| Compound | Case | Method | Remark | Vacuum level with the adsorbate relative to that of the adsorbate-free surface [eV] |
|---|---|---|---|---|
| amorphous HfO2 with 6.7 OH per nm² | intact adsorbed SOCl2, coverage 0.84 per nm² | r2SCAN on r2SCAN+rVV10 geometries | one small patch, and a learned potential made the glass; at best metastable, as a reacted form is lower | 0.23 |
| hydroxylated m-ZrO<sub>2</sub>(001) at a bridging OH coverage of 7.5 nm⁻² | adsorbed product of the step O-Hf(C5H5)(NMe2)2* + H2O → O-Hf(C5H5)(NMe2)(OH)* + HNMe2 (earlier: HfCp(NMe2)3 binds at O-H and loses NMe2 as HNMe2), adsorbate coverage of 0.93 per nm² | r2SCAN on r2SCAN+rVV10 geometries | the product may have lower forms | -0.38 |